DFT results

the reaction Ru(acac)2(CO)2(g) → Ru(s) + 3 C2H2(g) + 6 CO(g) + 4 H2(g) (acac: acetylacetonate) was studied in CCSD(T) with measured sublimation enthalpies, where its reaction enthalpy at 298 K equals 11.45 eV.

Within ωB97M-V with measured sublimation enthalpies and rev-vdW-DF2's formation energy of the solid, the reaction CoH(PF3)4(g) + 3 SiH2Cl2(g) → CoSi(s) + 2 SiHCl3(g) + 4 PF3(g) + 5/2 H2(g) (remark: this method missed its lab check) is found to have a reaction enthalpy at 298 K of -0.64 eV.

Within ωB97M(2) with measured sublimation enthalpies, the reaction Ir(acac)3(g) + 24 N2O(g) → Ir(s) + 15 CO2(g) + 21/2 H2(g) + 24 N2(g) (acac: acetylacetonate) (remark: the same calculation in ωB97M-V missed its lab check) is found to have a reaction enthalpy at 298 K of -69.83 eV.

Within ωB97M(2) with measured sublimation enthalpies, the reaction MoO2(acac)2(g) + 1/2 CH3OH(g) → Mo(s) + 4 CH3CHO(g) + 5/2 CO(g) (acac: acetylacetonate) (remark: the same calculation in ωB97M-V missed its lab check) is found to have a reaction enthalpy at 298 K of 4.28 eV.

the reaction 5 MoO2Cl2(g) + 22 SiHCl3(g) → Mo5Si3(s) + 19 SiCl4(g) + H2(g) + 10 H2O(g) was studied in ωB97M-V with measured sublimation enthalpies and rev-vdW-DF2's formation energy of the solid (remark: this method missed its lab check), where its reaction enthalpy at 298 K equals -16.81 eV.

the reaction Ti(CH3)2Cp2(g) + 3 Al(CH3)3(g) + 13/2 H2(g) → Al3Ti(s) + 2 CpH(g) + 11 CH4(g) was studied in ωB97M-V with measured sublimation enthalpies and rev-vdW-DF2's formation energy of the solid (remark: this method missed its lab check), where its reaction enthalpy at 298 K equals -6.41 eV.

Within CCSD(T) with measured sublimation enthalpies and rev-vdW-DF2's formation energy of the solid, the reaction 3 Mo(N(CH3)2)4(g) + SiCl4(g) → Mo3Si(s) + 12 CH3NCH2(g) + 4 H2(g) + 4 HCl(g) is found to have a reaction enthalpy at 298 K of 7.51 eV.

the reaction Ni(iPr-dad)2(g) + AlI3(g) → NiAl(s) + 6 C2H2(g) + 4 HCN(g) + 13/2 H2(g) + 3 HI(g) (iPr-dad: 1,4-diisopropyl-1,4-diazabutadiene) was studied in ωB97M(2) with measured sublimation enthalpies and rev-vdW-DF2's formation energy of the solid (remark: the same calculation in ωB97M-V missed its lab check), where its reaction enthalpy at 298 K equals 21.97 eV.